| crystal | symmetry | case | method | electronic density of states near the Fermi level (within about 0.2 eV) [states/eV per atom] |
|---|---|---|---|---|
| NbNiSi4 | Amm2, No. 38 | under 4 GPa pressure | PBE | 0.530 |